Computed values

- Bi2AsN (space group P4/mmm, no. 123): PBEsol+SOC electronic DOS in a window of about ±0.2 eV centered on the Fermi energy 0.228 states/eV per atom